Calculated properties

| Crystal | Symmetry | Case | Theory | Remark | Surface energy per unit area [J/m^2] |
|---|---|---|---|---|---|
| K2HSBr | P21/m, #11 | (0 1 0) slab, 7.2 Å thick film | MACE-MPA-0 (machine-learned potential) | - | 0.26 |
| LiCl | P42/mnm | (001) surface, 11.8 Å film | DFT (PBEsol) | - | 0.25 |
| Y6GaTe5 | C2/m, #12 | (0 1 0) slab, 6.4 Å thick film | HSE06 hybrid DFT | doubtful: it includes the strain energy of another functional's geometry | 0.68 |
| ZrPt5Zn4 | P4/mmm | (110) surface, 4.1 Å film | r2SCAN meta-GGA | - | 1.63 |